Computed values

A Ba-on-Hf substitution adjacent to a Ta-on-Hf substitution in monoclinic hafnium oxide [P21/c] (charge 0, spin 1/2, about C1 symmetry, nucleus: Hf with 7 O at 2.03 to 2.23 Å, 2.16 Å from the atom with the most spin) was studied in HSE06 (remark: this charge is never the stable one; the isotropic part lacks core polarization), where its principal ¹⁷⁷Hf hyperfine value (smallest in size) equals -9.06 MHz, its principal ¹⁷⁷Hf hyperfine value (middle in size) equals -9.41 MHz and its principal ¹⁷⁷Hf hyperfine value (largest in size) equals -10.8 MHz.